formula & space group & theory & maximum local magnetic moment [Bohr magnetons] & magnetic polarization J [T] & spin polarization ratio at the Fermi energy (absolute value) [%] & energy of the lowest non-ferromagnetic order relative to the ferromagnetic state [meV per magnetic atom] \\
\hline
LaY2Mg2 & I4/mmm & DFT (r2SCAN) & 0.24 & 0.05 & 6 & 9 \\
FeMn$_2$Ge$_3$ & Cmmm, #65 & DFT (r2SCAN) & 2.44 & 0.81 & 6 & 8 \\